Simulation summary

crystal, symmetry, system, functional, electron affinity [eV]
double perovskite NaLa2OsO6, -, "(010) slab, terminated by O over O, from the bulk band edges", HSE06 hybrid DFT, 2.99
Zn2SnGeAs4, I-4, "(101) surface, ending in half a plane of Zn over As, from the bulk band edges", r2SCAN meta-GGA, 4.50